{"formula": "B20 CoSi", "sg": "P213", "case": "(201) surface, no spin", "expt.": "CoSi (P213): work function = 4.87 eV (polycrystal)", "xc": "r2SCAN", "work function [eV]": 4.88}
{"formula": "PtPb", "sg": "P63/mmc", "case": "(21-30) surface", "xc": "r2SCAN", "work function [eV]": 4.29}
{"formula": "orthorhombic HfZnSi", "sg": "#62", "case": "(101) surface plane", "xc": "r2SCAN", "work function [eV]": 4.70}
{"formula": "Ti3Mo2Tc2", "sg": "R-3m", "case": "(01-15) surface", "xc": "r2SCAN", "work function [eV]": 3.60}
{"formula": "hexagonal Ta₂Co₃Al", "sg": "#194", "case": "(101̄0) surface plane", "xc": "r2SCAN", "work function [eV]": 4.50}
{"formula": "LiTa3Os4", "sg": "P4/mmm", "case": "(111) surface", "xc": "r2SCAN", "work function [eV]": 4.11}
{"formula": "tetragonal Y₂RuIr", "sg": "#123", "case": "(114) surface plane", "xc": "r2SCAN", "work function [eV]": 3.23}
{"formula": "Th4MnFe3Si4", "sg": "P-42m", "case": "(001) surface", "xc": "r2SCAN", "work function [eV]": 2.34}
{"formula": "cubic BiAuTe", "sg": "#198", "case": "(100) surface plane", "xc": "r2SCAN", "work function [eV]": 4.33}
{"formula": "rhombohedral HfTi₃S₆", "sg": "#148", "case": "(112̄3) surface plane", "xc": "r²SCAN+rVV10", "work function [eV]": 4.58}
{"formula": "monoclinic Y₄Hf₆Ga₂N₅", "sg": "#12", "case": "(001) surface plane", "xc": "PBEsol", "work function [eV]": 3.12}
{"formula": "orthorhombic Mg₂Zn", "sg": "#72", "case": "(110) surface plane", "xc": "r2SCAN", "work function [eV]": 3.69}
{"formula": "cubic HoPd₂Sn", "sg": "#225", "case": "(311) surface plane", "xc": "r2SCAN", "work function [eV]": 3.93}
{"formula": "monoclinic BaIr₂P₂", "sg": "#15", "case": "(101̄) surface plane", "xc": "r2SCAN", "work function [eV]": 2.58}
{"formula": "Ba3ScRuAsO4", "sg": "P4/nmm", "case": "(001) surface", "xc": "r²SCAN+rVV10", "work function [eV]": 1.47}
{"formula": "trigonal Pd₅B₂", "sg": "#164", "case": "(0001) surface plane", "xc": "r2SCAN", "work function [eV]": 4.81}
{"formula": "L12 Pt₃Pb", "case": "(111) surface plane", "xc": "r2SCAN", "work function [eV]": 4.77}
{"formula": "trigonal Zr₂Pb₂C", "sg": "#164", "case": "(0001) surface plane", "xc": "r2SCAN", "work function [eV]": 4.84}
{"formula": "PdRuO4", "sg": "Cmmm", "case": "(311) surface", "xc": "r2SCAN", "work function [eV]": 6.17}
{"formula": "trigonal AgZnAl", "sg": "#164", "case": "(101̄0) surface plane", "xc": "r2SCAN", "work function [eV]": 4.26}
{"formula": "orthorhombic BiPdO₄", "sg": "#65", "case": "(010) surface plane", "xc": "r2SCAN", "work function [eV]": 6.75}
{"formula": "tetragonal CoNi₂Al₃Si₄", "sg": "#139", "case": "(112) surface plane, treated as non-magnetic", "xc": "r2SCAN", "work function [eV]": 4.51}
{"formula": "triclinic Mn₄Rh₆O₁₉", "sg": "#2", "case": "(012) surface plane", "xc": "r2SCAN", "work function [eV]": 5.79}
{"formula": "tetragonal CoNi₃Si₈", "sg": "#139", "case": "(112) surface plane, treated as non-magnetic", "xc": "r2SCAN", "work function [eV]": 4.81}